Calculated properties

Calculations on a pair made of a substitutional Al impurity at the Si site and a substitutional C impurity at the Si site (Al(Si)–C(Si)) in α-quartz silicon dioxide [P3221, #154] (net charge -1 e) with r2SCAN (remark: such values missed their lab check) yield an initial-state chemical shift of the silicon 2p binding energy, referenced to the perfect lattice, for the atom with the higher value of 2 distinct kinds lying 3.8 Å from the centre of the defect of -0.52 eV, an initial-state O 1s core-level binding energy shift relative to the pristine crystal for an atom 4.3 Å from the defect center of -0.56 eV and an initial-state Si 2p core-level binding energy shift relative to the pristine crystal for an atom 4.4 Å from the defect center of -1.18 eV. With r2SCAN, we obtain for a F interstitial defect (F(i)) in Si (elemental silicon) (net charge +1 e) (remark: such values missed their lab check; one k-point can split like atoms by about 0.3 eV; the frozen core may make Si's shifts 10 to 20% too large) an initial-state chemical shift of the Si 2p binding energy with respect to the defect-free host, averaged over 2 atoms located 1.7 Å from the center of the defect of 1.45 eV, an initial-state chemical shift of the Si 2p binding energy with respect to the defect-free host, averaged over 6 atoms located 3.1 Å from the center of the defect of 0.30 eV and an initial-state chemical shift of the Si 2p binding energy with respect to the defect-free host, averaged over 8 atoms located 4.0 Å from the center of the defect of 0.34 eV. With r2SCAN, we obtain for As on Si's site next to a vacancy of C in 4H-SiC [P63mc] (4H polytype, charge -1, on the C site with 4 Si at 1.89 Å and the Si site with 4 C at 1.89 to 1.90 Å) (remark: such values missed their lab check; the frozen core may make Si's shifts 10 to 20% too large) an initial-state Si 2p core-level binding energy shift relative to the pristine crystal for an atom 2.0 Å from the defect center of -0.26 eV, an initial-state chemical shift of the Si 2p binding energy with respect to the defect-free host, averaged over 2 atoms located 2.3 Å from the center of the defect of -0.84 eV, an initial-state Si 2p core-level binding energy shift relative to the pristine crystal for an atom 3.0 Å from the defect center of -0.47 eV, an initial-state Si 2p BE shift vs. pristine bulk (one atom at 3.2 Å from the defect center, lower-valued of 2 distinct environments there) of -0.43 eV, a silicon 2p initial-state chemical shift in binding energy, referenced to the perfect lattice and averaged over the 2 atoms in the higher-valued of 2 distinct sets lying 3.2 Å from the centre of the defect of -0.28 eV and an initial-state Si 2p core-level binding energy shift relative to the pristine crystal for an atom 3.9 Å from the defect center of -0.48 eV. Calculations on Re on Si's site in β-Si3N4 [P63/m] (charge -1) with r2SCAN (remark: such values missed their lab check; the frozen core may make Si's shifts 10 to 20% too large) yield an initial-state Si 2p core-level binding energy shift relative to the pristine crystal for an atom 2.8 Å from the defect center of -0.55 eV, an initial-state ΔEB(Si 2p) w.r.t. perfect crystal (avg. of 2 atoms at r = 3.0 Å from defect center, lower-valued of 2 site types at this r) of -0.92 eV, a silicon 2p initial-state chemical shift in binding energy, referenced to the perfect lattice and averaged over the 2 atoms in the higher-valued of 2 distinct sets lying 3.0 Å from the centre of the defect of -0.83 eV, an initial-state Si 2p core-level binding energy shift relative to the pristine crystal for an atom 3.2 Å from the defect center of -0.64 eV and an initial-state Si 2p core-level binding energy shift relative to the pristine crystal for an atom 3.4 Å from the defect center of -0.75 eV.